corundum (Al₂O₃), complex of Zr at the Al position and Cl at the O position, charge 0, spin 1, about C1 symmetry, nucleus: Cl with 3 Al at 2.11 to 2.26 Å and 1 Zr at 2.35 Å, part of the defect, 2.35 Å from the atom with the most spin
functional: DD-PBE0 on HSE06 geometries
remark: the ground state is unsure
³⁵Cl nuclear quadrupole coupling constant e²qQ/h: 16.7 MHz
local spin population from Voronoi analysis: 0.125 electrons